NaLiCaMgBr₆ in R3 / HSE06 hybrid DFT / CBM effective mass 0.33 mₑ
La₄Rh₃ in I4̄3d, neutral Rh self-interstitial (Rhᵢ), Rh-rich environment, 28 atoms per supercell / PET-OMat-S (machine-learned potential) / energy of formation 0.12 eV
Ti2AlO5 in Cmcm, (001) surface, 19.3 Å film / r2SCAN meta-GGA / near-Fermi-level density of states (DOS, window half-width ≈ 0.2 eV) 0.484 states/eV per atom
Cu2Sn3 in R-3c, (0001) surface, 5.2 Å film / r2SCAN meta-GGA / vacuum work function 4.07 eV